## D022 titanium trialuminide [I4/mmm], at 3 GPa
DFT-PBEsol results
min. optical phonon freq. at Γ (imag. as negative): 211.1 1/cm